Calculated properties

Be(NO3)F (#19)
functional: r2SCAN+rVV10
formation energy: -1.5 eV/atom

Ag2InAlO4 (C2/m)
functional: r²SCAN
formation energy: -1.7 eV/atom